Computed values

[r2SCAN] Zn5Ti (space group No. 65): atomic volume = 14 Å3/atom
[PBEsol] Zr2SbS (space group No. 160): density of electronic states g(E) within roughly 0.2 eV on either side of the Fermi level = 0.577 states/eV per atom, Fermi velocity averaged over the Fermi surface = 4.984 10⁵ m/s, arithmetic mean of the Voigt and Reuss shear moduli = 65.15 GPa, Hill Young's modulus E_H = 166.4 GPa, elastic stiffness coefficient c11 = 187.6 GPa, elastic stiffness coefficient c12 = 69.35 GPa
[r2SCAN] NaCl-type CsF, uniaxially strained by +1.6% along [001]: ρ = 4.593 g/cm3, mean nearest-neighbour distance = 2.998 Å, shortest F–neighbor distance in the first coordination shell = 2.998 Å, maximum first-shell F–neighbour separation r_max = 3.055 Å, average transverse strain = -0.304 %; vs experimental value: unstrained CsF (Fm-3m): density = 4.65 g/cm³
[r2SCAN+D3(BJ)] InHBr2 (space group P63/mmc): atomic volume = 21 Å3/atom
[r2SCAN] GaCuNiLa (space group No. 160), uniaxially strained by -1.5% along [1-100]: unit-cell parameter c = 14.79 Å, ρ = 7.303 g/cm3, mean nearest-neighbour distance = 2.534 Å, shortest Ga–neighbor distance in the first coordination shell = 2.414 Å, maximum first-shell Ga–neighbour separation r_max = 2.514 Å, average transverse strain = 0.493 %
[r2SCAN] ZnGeO3 ilmenite: lattice parameter along the a axis = 4.966 Å, unit-cell parameter c = 13.85 Å, ρ = 6.264 g/cm3, mean nearest-neighbour distance = 1.896 Å; vs experimental value: a = 4.957, c = 13.86 Å (ilmenite type, high-pressure phase)
[DD-RSH-CAM] RbIF6 (space group No. 148): computed minimum direct band gap = 7.813 eV
[HISS] Cs2MoCl5 (space group P4/mmm) (remark: not the ground state): atomic volume = 35 Å3/atom
[PBEsol] PdYGe2 (space group No. 166): lowest zone-center optical phonon frequency (negative if imaginary) = 120.1 cm-1, ρ_ab (phonon-limited, 300 K) = 25.87 uOhm cm, phonon-limited resistivity along the c axis at 300 K = 24.13 uOhm cm, electron-phonon interaction constant lambda = 0.464, average distance an electron travels between collisions at 300 K = 7.418 nm
[PBEsol] WAlScO6 (space group No. 163): heat of formation = -2.8 eV atom⁻¹
[LDA] ZnNbTi2 (space group No. 139): heat of formation = -0.1 eV atom⁻¹
[r2SCAN] LiRbTeF6 (space group No. 149) (remark: doubtful): m_h* (harmonic average over directions) = 6.982 m_0
[r2SCAN] Cu2YLaO6 (space group No. 155): ρ = 6.758 g/cm3, mean nearest-neighbour distance = 2.023 Å, lattice parameter along the a axis = 5.455 Å, unit-cell parameter c = 12.90 Å, mean separation ⟨d⟩ between lanthanum and its 9 closest neighbors = 2.608 Å, mean separation ⟨d⟩ between yttrium and its 9 closest neighbors = 2.544 Å
[PBEsol] LaKCs2I6 (space group No. 225): heat of formation = -1.7 eV atom⁻¹
[SCAN+rVV10] ordered Al0.5In0.25Ga0.25P0.25Sb0.75 (space group No. 38): enthalpy of mixing ΔH_mix from the Amm2 end members In3GaPSb3 and Al3GaPSb3 = 16.33 meV/atom
[PBEsol] Zn2Au3Ta (space group No. 123), keeping the TaCu3Zn2 lattice: ρ_0λ along c = 17.36 10⁻¹⁶ Ω m²
[vdW-DF-C09] Sn3ZnO4 (space group No. 25): heat of formation = -1.4 eV atom⁻¹
[PET-MAD-S 1.6 (machine-learned potential)] LuScAl4S8 (space group C2/m): heat of formation = -1.4 eV atom⁻¹
[PBEsol] LiCsSO4 (space group No. 216): Voigt-Reuss-Hill Poisson ratio ν_VRH = 0.294, v_L (polycrystal) = 4.512 km/s, polycrystalline transverse sound velocity = 2.438 km/s, Debye temperature from elastic constants = 316.1 K
[PET-OMat-S (machine-learned potential)] Mg4RbSb3 (space group No. 123): arithmetic mean of the Voigt and Reuss shear moduli = 10.03 GPa, Hill Young's modulus E_H = 25.77 GPa, elastic stiffness coefficient c11 = 54.92 GPa, elastic stiffness coefficient c12 = 10.27 GPa, elastic stiffness coefficient c13 = 7.53 GPa, elastic stiffness coefficient c33 = 28.14 GPa
[PBEsol] Pd4Ti (space group No. 87): room-temperature resistivity = 67 uOhm cm
[SCAN] YPd2Al (space group R-3m): atomic volume = 19 Å3/atom
[r2SCAN+D3(BJ)] Pt2TiS6 (space group No. 12): m_h* (harmonic average over directions) = 1.188 m_0
[r2SCAN] GaHgAsS (space group No. 160): CBM effective mass = 0.04 m_0